Calculated properties

Calculations on epsilon-ZrH2 with r²SCAN yield a density of states within about 0.2 eV of the Fermi energy of 0.196 states/eV per atom, a mean Fermi speed of 4.567 10⁵ m/s, a Drude ħω_p (rms average over x, y and z) of 3.753 eV, an unscreened plasma energy in the basal plane of 3.719 eV, a c-axis Drude plasma frequency of 3.820 eV and an orientationally averaged ρλ figure of merit of 19.42 10⁻¹⁶ Ω m².
Calculations on VWC (I-4m2) with LDA yield a density of states within about 0.2 eV of the Fermi energy of 0.649 states/eV per atom.
Calculations on Hf2CB (R-3m, #166) with optB88-vdW yield a density of states within about 0.2 eV of the Fermi energy of 0.399 states/eV per atom and a mean Fermi speed of 5.792 10⁵ m/s.
Calculations on zirconium silicide (Zr3Si) (Pm-3m, #221) (constrained to the Zr3Al lattice) with PBE yield a density of states within about 0.2 eV of the Fermi energy of 1.025 states/eV per atom and a mean Fermi speed of 3.516 10⁵ m/s.
Calculations on SrPd2Si2 (I4/mmm) with LDA yield a density of states within about 0.2 eV of the Fermi energy of 0.559 states/eV per atom.
With PBEsol, we obtain for WC-type MoP (+1.5% strain along the [1-100] axis, no transverse cell relaxation) a density of states within about 0.2 eV of the Fermi energy of 0.401 states/eV per atom, a mean Fermi speed of 6.076 10⁵ m/s, a Drude ħω_p (rms average over x, y and z) of 5.478 eV, an orientationally averaged ρλ figure of merit of 10.98 10⁻¹⁶ Ω m², a ΔE vs. the undeformed cell of 3.587 meV/atom and a uniaxial stress σ (positive in tension) of 5.278 GPa.
Calculations on rubidium nitride (RbN2) (I4/mmm, #139) (constrained to the RbO2 lattice) with PBEsol yield a density of states within about 0.2 eV of the Fermi energy of 0.569 states/eV per atom, a mean Fermi speed of 3.784 10⁵ m/s, a C11 of 43.95 GPa, a C12 of 57.38 GPa, a C13 of 2.97 GPa and a C33 of 116.4 GPa.
With r²SCAN, we obtain for ScAg4 (I4/m) a density of states within about 0.2 eV of the Fermi energy of 0.333 states/eV per atom.